Simulation summary

GGA-PBEsol predicts that BaCu$_{2}$GeS$_{3}$Se (space group P1, #1) (+1% (100) biaxial strain) (remark: without LO-TO splitting) has a maximum zone-center phonon frequency (no LO-TO splitting) of 378 cm⁻¹.

HSE06 gives Sc$_{2}$InN$_{3}$ (space group I4/mmm, #139) (under 10 GPa) a theoretical smallest valence-to-conduction band gap at the same k-point of 1.599 eV.

GW (G0W0@r²SCAN) gives MgVAsO$_{2}$F$_{8}$ (space group Cm, #8) (keeping the MgNbVO$_{2}$F$_{8}$ lattice) a theoretical energy band gap of 6.27 eV.

GGA-PBEsol gives Ga$_{6}$AsSb$_{5}$ (space group P3m1, #156) a heat of formation of -0.14 eV atom⁻¹.

rVV10 gives Sn2Ge2S2TeSe (space group Pm) a heat of formation of -0.38 eV atom⁻¹.

r²SCAN predicts that Ba$_{2}$BiTaO$_{6}$ (space group C2/m, #12) ([001] axis strained uniaxially by -1%) has a static dielectric constant of 101.3.

OFR2 gives Hf$_{3}$VPt$_{4}$ (space group I4mm, #107) (remark: doubtful: the cell and its end members may not have kept one structure) a mixing energy relative to HfPt and VPt in the P4/nmm structure of 40.29 meV/atom.

MACE-MPA-0 (machine-learned potential) predicts that Ca$_{3}$AuAl$_{3}$Si$_{2}$ (space group P-62m, #189) has a heat of formation of -0.53 eV atom⁻¹.

r²SCAN predicts that α-ThSi2-type lanthanum digermanide has a heat of formation of -0.75 eV atom⁻¹.

BEEF-vdW gives TaPt6Sn (space group P4/mmm) a heat of formation of -0.51 eV atom⁻¹.

r²SCAN gives AlB2 (space group P6/mmm) (-0.5% uniaxial strain along [0001]) a lowest zone-center optical phonon frequency (negative if imaginary) of 307.7 cm⁻¹.

MACE-MPA-0 (machine-learned potential) gives LaYMn$_{2}$Co$_{2}$Sb$_{4}$ (space group C222, #21) (remark: doubtful: it relaxed to a cell whose proportions differ from the given one's by over 8%; without LO-TO splitting) a maximum zone-center phonon frequency (no LO-TO splitting) of 238 cm⁻¹.